Crystal, Space group, Case, Theory, Remark, Result
amorphous HfO2 with 6.7 OH per nm², -, "reaction O-H* + Hf(MeCp)2Me(OMe) → O-Hf(MeCp)2(OMe)* + CH4 (Hf(MeCp)2Me(OMe) = methoxo(methyl)bis(methylcyclopentadienyl)hafnium) at a full inhibitor layer of butylphosphonic acid (bound by BuPO3H2 + OH* → PC4H10O3* + H2O; 3.3 per nm²), 1.19 nm² cell", optB88-vdW//r2SCAN+rVV10, not checked against measurements; a spectator ligand has slipped on or left its metal; one patch of a glass that a learned potential made; the separated products may be too high, ΔE_rxn (separated reactants → separated products) -0.42 eV
isolated Te⁰–Ba⁰ atom pair, -, "lowest electronic state found, head-on collision, vs. center-of-mass energy", scalar-relativistic PBE0, not checked against measurements, distance of closest approach at 1 eV 2.228 angstrom; distance of closest approach at 3 eV 2.141 angstrom; distance of closest approach at 10 eV 1.949 angstrom; distance of closest approach at 30 eV 1.675 angstrom; distance of closest approach at 100 eV 1.330 angstrom; distance of closest approach at 300 eV 1.029 angstrom
a-InGaZnO (In:Ga:Zn = 3:1:2), -, "H atom (of a hydroxyl; nearest O at 0.981 and 2.01 Å; its O has In at 2.17 Å (which has 6 O), In at 2.19 Å (5 O)) at interstitial H (charge -1; as a hydroxyl; nearest metals In at 2.6 Å, In at 2.7 Å, In at 3.0 Å, In at 3.0 Å and In at 3.1 Å)", r2SCAN, "such values missed their lab check, which had only other elements; a learned potential made the glass; the structure isn't a minimum in HSE06; it may ionize in a larger cell; metals trap two of the electrons, and in HSE06 such forms are almost never as stable as charge +1; includes a lasting rearrangement of the glass", ²H C_Q 0.250 MHz; quadrupolar asymmetry parameter ηQ 0.03
hexagonal AlN, P6_3mc, "In substituting for Al at a mixed (a+c) threading dislocation, b = 1/3⟨11-23⟩, line direction [0001], slip plane (1-100), lowest-energy core found, one defect every 10.0 Å along the line", r2SCAN, this method missed its lab check in Si; may not be converged with the cell's size, "segregation energy to the dislocation with EF at VBM + 0.9 eV, sign chosen so that positive means attraction 1.53 eV; segregation energy to the dislocation with EF at VBM + 3.58 eV, sign chosen so that positive means attraction 2.62 eV"